Simulation summary

At the r2SCANh level, Mg2ZnSe2S in Cmc21 shows a ΔH_f of -1.34 eV atom⁻¹. At the r2SCAN+U level, tetragonal V2HfO6 in P4_2/mnm shows a ΔH_f of -2.89 eV atom⁻¹. At the DFT-r2SCAN level, Zr3CTe in Cmcm shows a ΔH_f of -0.90 eV atom⁻¹. At the DFT-r2SCAN level, monoclinic Ga7PdAg8O16 in C2/m shows a ΔH_f of -1.29 eV atom⁻¹. At the DFT-r2SCAN level, orthorhombic ordered Sc3.5In1.5N in Cmmm shows a ΔH_f of -1.12 eV atom⁻¹. According to r2SCAN+rVV10, tetragonal ZnCuAgGeTe4 in I-4 has a ΔH_f of -0.17 eV atom⁻¹. According to DFT-r2SCAN, monoclinic Al2Cu2Te3Se in C2 has a ΔH_f of -0.49 eV atom⁻¹. According to PBE0, monoclinic CrGa15Si16O48 in Cm has a ΔH_f of -2.36 eV atom⁻¹. At the DFT-HSE06 level, 3R-AlCuO2 shows a ΔH_f of -2.19 eV atom⁻¹. When WTl2O4 (phase not stated) is measured, the formation enthalpy is -1159 kJ/mol (298 K). According to DFT-r2SCAN, trigonal WTl2O4 in P-3m1 has a ΔH_f of -1.75 eV atom⁻¹. According to DFT-r2SCAN, monoclinic In3Se2S2 in C2/m has a ΔH_f of -0.67 eV atom⁻¹. At the DFT-HSE06 level, hexagonal AlInS3 in P6_1 shows a ΔH_f of -0.96 eV atom⁻¹.